Simulation summary

| formula | symmetry | system | theory | remark | top zone-centre optical mode [cm^-1] |
|---|---|---|---|---|---|
| NiCu2 | No. 164 | +1.5% uniaxial strain along [11-20] | DFT (PBEsol) | without LO-TO splitting | 265 |
| Ca2LuS3 | No. 164 | - | optB88-vdW | without LO-TO splitting | 311 |
| Sr2IrGaN | No. 123 | - | SevenNet-l3i5 (machine-learned potential) | without LO-TO splitting | 639 |
| Ga2Al2As3Sb | No. 35 | +1% uniaxial strain along [010] | DFT (PBEsol) | without LO-TO splitting | 353 |
| CaLaCu | No. 63 | - | DFT (PBEsol) | without LO-TO splitting | 158 |
| B5P3AsSb | No. 160 | - | GFN1-xTB (tight binding) | without LO-TO splitting | 780 |
| ScAuOSe | Cmme | - | r2SCAN meta-GGA | without LO-TO splitting | 514 |
| ZrPtNi4 | No. 216 | at 2.5 GPa | MACE-MPA-0 (machine-learned potential) | without LO-TO splitting | 329 |